Task: estimate the r2SCAN result for BeCu2GeSeS3 (space group Cm, No. 8).
Answer: effective mass of electrons 0.36 mₑ

Q: What does r2SCAN+D3(BJ) give for ordered BBr0.5I2.5 (space group Pm, No. 6) (at 4 GPa)?
A: The atomic volume is 29.5 Å3/atom.